r2SCAN gives Na$_2$LiPO$_4$ [No. 121] (remark: without LO-TO splitting) a top zone-centre optical mode of 1010 cm-1.
rev-vdW-DF2 predicts that Cu$_2$GaBTe$_4$ [No. 82] (uniaxial strain ∥ [100]: +1%, transverse dimensions constant) has an energy difference ΔE with respect to the unstrained lattice of 0.544 meV/atom and a uniaxial stress σ (positive in tension) of 0.793 GPa.
PET-OMat-S (machine-learned potential) predicts that RbNaLi2Te2 [P4mm] has a G$_{Hill}$ of 8.79 GPa, a Hill-averaged Young's modulus of 20.22 GPa, a C$_{11}$ of 34.23 GPa, a C$_{12}$ of -0.52 GPa, a C$_{13}$ of 2.22 GPa and a C$_{33}$ of 15.15 GPa.
AM05 gives CdScS$_2$ [No. 166] a D(E) averaged from about 0.2 eV below to about 0.2 eV above E$_F$ of 0.649 states/eV per atom and an average electron speed at the Fermi level of 3.206 10⁵ m/s.
r2SCAN gives ordered Cd$_{0.5}$Zn$_{0.5}$S [No. 26] an atomic volume of 22 A^3/atom.
optB88-vdW predicts that CsCaP [No. 129] (+1% biaxial strain parallel to (001)) has an atomic volume of 35 A^3/atom.
BEEF-vdW gives PtS [No. 131] (uniaxial strain ∥ [100]: -1.5%, transverse dimensions constant) a min. optical phonon freq. at Γ (imag. as negative) of 101.1 cm-1.
MS1 predicts that Zr$_6$AuAg [No. 200] has an enthalpy of formation of -0.3 eV per atom.
MACE-MPA-0 (machine-learned potential) gives Zn$_2$Hf$_2$S$_5$O [No. 1] (remark: doubtful) an energy of mixing ΔE$_{mix}$ (reference states: ZnHfO$_3$ and ZnHfS$_3$, both in space group R3c) of -15.31 meV/atom.
evGW@r²SCAN gives K$_2$TeBr$_6$ [No. 87] a calculated direct band gap of 4.455 eV.
PBEsol predicts that NiCu3Ga2 [P-3m1] has a B$_0$ of 138 GPa.
HSE06 predicts that Ga$_2$TaNbO$_8$ [No. 3] (remark: doubtful) has a hole effective mass (harmonic mean over directions) of 1.461 m_0.
PET-OMat-S (machine-learned potential) gives V2Al3 [P-1] an atomic volume of 15 A^3/atom.
r²SCAN+D3(BJ) gives TaWV$_2$S$_8$ [No. 25] (+0.8% biaxial strain parallel to (010)) a min. optical phonon freq. at Γ (imag. as negative) of 26.27 cm-1.
PET-MAD-S 1.6 (machine-learned potential) predicts that Mo$_3$PtGeSi$_3$ [No. 99] has a G$_{Hill}$ of 63.14 GPa, a Hill-averaged Young's modulus of 171.6 GPa, a C$_{11}$ of 254.7 GPa, a C$_{12}$ of 175.1 GPa, a C$_{13}$ of 165.4 GPa and a C$_{33}$ of 305.7 GPa.
r²SCAN+SOC predicts that TaGeSi [No. 65] has an atomic volume of 15 A^3/atom.
HSE06 gives anatase TiO$_2$ (uniaxial strain ∥ [110]: +1.5%, transverse dimensions constant) a calculated E$_g$ of 3.6 eV. Experimentally, unstrained TiO2 (anatase, I41/amd) has a band gap of 3.2 eV.
r2SCAN predicts that Sn$_3$SSe$_3$Te$_2$ [No. 156] has a D(E) averaged from about 0.2 eV below to about 0.2 eV above E$_F$ of 0.198 states/eV per atom.
mTASK predicts that AlBN$_2$ [No. 115] (+2% biaxial strain parallel to (001)) has a calculated direct band gap of 4.348 eV.
optB88-vdW gives Zr$_3$Cu$_4$Ge$_2$ [No. 189] a D(E) averaged from about 0.2 eV below to about 0.2 eV above E$_F$ of 0.385 states/eV per atom.
TPSSh predicts that K$_2$PbSe$_2$O$_8$ [No. 166] (-0.8% biaxial strain parallel to (11$\bar{2}$0)) has a calculated E$_g$ of 4.8 eV.
PBEsol predicts that CsKPdGe₂ [P6̄m2] ((101̄0) in-plane biaxial strain of -1%) has a min. optical phonon freq. at Γ (imag. as negative) of -31.21 cm-1.
r²SCAN+D3(BJ)-ATM predicts that Be$_2$PN$_3$ [No. 36] (-0.75% strain applied along the [001] axis) (remark: without LO-TO splitting) has a top zone-centre optical mode of 1036 cm-1.
r2SCAN gives ordered PbGe$_{0.5}$Si$_{4.5}$ [No. 156] a density ρ of 4.439 g cm⁻³, an average nearest-neighbor distance of 2.417 Å, a cell parameter a of 3.986 Å, a cell parameter along the c axis of 20.11 Å and an average Pb-site bond length (4 nearest neighbors) of 2.612 Å.